Calculated properties

We ran r2SCAN meta-GGA on Li2RhPtGa4 (R-3m) and found that its heat of formation is -0.61 eV per atom.
When an atomically thin sheet of trigonal MoSeTe (P-3m1) (2-layer) is calculated with rev-vdW-DF2, the ⟨dNN⟩ is 2.611 Å, the height difference Δz between the highest and lowest atoms is 10.47 Å and the average layer spacing d_avg is 7.059 Å.
When the (110) surface of ZrGeTe4 (Cmc21) (11.5 Å film) is calculated with DFT (PBEsol), the γ_surf is 0.64 J m⁻².
When an atomically thin sheet of Td-WTe₂ (3-layer) is calculated with optB88-vdW, the mean density of states in a window of roughly ±0.2 eV centred on EF is 0.197 states/eV per atom.
When the (110) surface of HfSiO4 (I41/amd) (9.3 Å film) is calculated with revPBE (remark: doubtful: it includes the strain energy of another functional's geometry), the γ_surf is 1.10 J m⁻².
When an atomically thin sheet of monoclinic PdTiMoSe₆ (Cm) (2-layer) is calculated with PBE+D3(BJ) (remark: doubtful), the vacuum work function is 5.16 eV.
When the (100) surface of tetragonal TaWMo (I4mm) (9.5 Å slab) is calculated with DFT-LDA (remark: doubtful: it includes the strain energy of another functional's geometry), the γ_surf is 4.07 J m⁻².
When zinc-blende HfC (F-43m) is calculated with DFT (PBE), the a is 5.053 Å, the ρ_calc is 9.807 g/cm³, the ⟨dNN⟩ is 2.188 Å and the shortest interatomic distance d_min is 2.188 Å. Measurements on HfC (cubic, Fm-3m) find a density of 12.76 g/cm³ (theoretical density).
When the (0001) surface of trigonal Ag₂In₃ (P-3m1) (11.7 Å slab) is calculated with DFT (PBEsol), the vacuum work function is 4.09 eV.
We ran SevenNet-0 (machine-learned potential) on trigonal MoSiC₂ (P3m1) and found that its Voigt–Reuss–Hill shear modulus is 48.75 GPa, its Young's modulus (Voigt–Reuss–Hill average) is 134.9 GPa, its elastic stiffness coefficient c11 is 270.7 GPa, its elastic stiffness coefficient c12 is 134.6 GPa, its elastic stiffness coefficient c13 is 157.8 GPa and its elastic stiffness coefficient c33 is 317.2 GPa.
When the (110) surface of tetragonal NbRu₂Al (P4/mmm) (11.0 Å slab) is calculated with DFT (PBE), the vacuum work function is 4.58 eV.
We ran DFT (PBE) on the (100) surface of orthorhombic PtNiAl₂ (Pmn2₁) (4.1 Å slab) and found that its γ_surf is 1.64 J m⁻².
We ran HSE06 hybrid DFT on an atomically thin sheet of InGa₃Se₄ and found that its calculated largest energy gap near the Fermi level is 2.621 eV and its calculated energy gap between occupied and unoccupied states is 2.621 eV.
We ran HSEsol on the (11-20) surface of Sn2GeSeTe2 (P3m1) (6.5 Å film) and found that its calculated band gap Eg is 0.93 eV.
When an atomically thin sheet of 4H-SnS₂ (2-layer) is calculated with HSE06+D3(BJ), the EA is 5.04 eV. As measured, SnS2 (P-3m1) has an electron affinity of 4.2 eV.
When Bi8O8Te3Se (C2/m) is calculated with SevenNet-l3i5 (machine-learned potential), the Voigt–Reuss–Hill shear modulus is 24.50 GPa, the Young's modulus (Voigt–Reuss–Hill average) is 65.62 GPa, the highest Γ-point phonon frequency of the simulation cell is 422.1 cm-1, the formation energy referenced to the I4/mmm phases of Bi₂O₂Se and Bi₂O₂Te is 1.914 meV atom⁻¹, the isotropic Poisson ratio (VRH) is 0.339 and the vL (polycrystal) is 3.306 km s⁻¹.
When an atomically thin sheet of 2H beta-GaSe (4-layer) is calculated with PBE+D3(BJ), the ⟨dNN⟩ is 2.459 Å, the height difference Δz between the highest and lowest atoms is 28.75 Å and the average layer spacing d_avg is 7.978 Å.
We ran DFT (PBEsol) on a neutral antimony vacancy (next to 4 In) in trigonal In₂GaSb₃ (P3m1) (supercell of 24 atoms) and found that its mean outward displacement of first-shell atoms from the defect site is -0.330 Å and its max. displacement of host atoms is 0.976 Å.
When chalcopyrite LiInSe2 (I-42d) is calculated with RPBE, the heat of formation is -0.86 eV per atom.
We ran r²SCAN0 on a neutral Sc-on-Ga antisite (site 1 of 2) in ScGa2Al3N6 (Cm) (36-atom cell) and found that its calculated largest energy gap near the Fermi level is 5.664 eV and its calculated energy gap between occupied and unoccupied states is 5.664 eV.
We ran SevenNet-0 (machine-learned potential) on the (100) surface of ZrTa2Ga9 (C2/m) (6.9 Å film) and found that its γ_surf is 0.95 J m⁻².
When an atomically thin sheet of monoclinic ZrSn₃S₈ (C2/m) (1L nanosheet) is calculated with rev-vdW-DF2, the cleaving energy is 0.28 J m⁻².
We ran DFT (PBE) on a scandium-for-zirconium substitution in monoclinic ZrTa₂C₃ (C2/m) (25% Sc doping) and found that its a is 5.556 Å, its length of lattice vector b is 9.614 Å, its c-axis lattice parameter is 5.569 Å, its average distance from the dopant site to its 6 nearest neighbors is 2.302 Å and its ΔV_atom/V_atom is -0.524 %.
We ran DFT (PBEsol) on the (010) surface of orthorhombic TaNbP₂ (Imm2) (6.6 Å slab) and found that its vacuum work function is 4.80 eV.
We ran DFT (PBEsol) on SiSn (Cm) and found that its average nearest-neighbor distance around Si (CN = 4) is 2.527 Å.
We ran r2SCAN meta-GGA on the (11-20) surface of hexagonal TiNbAlC (P6₃mc) (7.7 Å slab) and found that its vacuum work function is 3.35 eV.
When a neutral zinc vacancy in rhombohedral Mg₃Zn₂O₅ (R-3m) (supercell size: 40 atoms, reference: pure elements) is calculated with DFT (PBE) (remark: doubtful: it includes the strain energy of another functional's geometry), the E_form is 4.47 eV.
We ran PET-MAD-S 1.6 (machine-learned potential) on the (10-11) surface of rhombohedral Ca₂P (R-3m) (10.6 Å slab) and found that its γ_surf is 0.67 J m⁻².
We ran DFT (PBEsol) on monoclinic Ga₅AlP₃N₃ (Cm) and found that its average volume per atom is 15.1 Å³ per atom.
When YScNb2O8 (P2) is calculated with DFT (PBEsol) (remark: doubtful), the electron effective mass is 2.14 m₀.
When Cd3MgZn4S5Se3 (Cm) is calculated with PET-MAD-S 1.6 (machine-learned potential), the Voigt–Reuss–Hill shear modulus is 21.60 GPa, the Young's modulus (Voigt–Reuss–Hill average) is 57.93 GPa, the highest Γ-point phonon frequency of the simulation cell is 371.6 cm-1 and the formation energy referenced to the Cm phases of Cd₃Zn₅S₅Se₃ and Cd₃Mg₅S₅Se₃ is 7.135 meV atom⁻¹.
When the (001) surface of monoclinic HfSnO₄ (P2/c) (5.3 Å slab) is calculated with HSE06@PBE, the calculated band gap Eg is 3.72 eV.